First-principles data

r²SCAN+rVV10 run on interstitial H near the interface of amorphous Al2O3 on SnO(001), 0.0 Å into the SnO from interface 1, bonded to 1 O at charge +1, bonded to 1 Sn at charge -1 (remark: one site in one model; one charge is only metastable; its depth differs with its charge; the same calculation in HSE06 missed its lab check) finished: thermodynamic charge-state transition energy (+1/-1) from the valence band top of SnO = 1.04 eV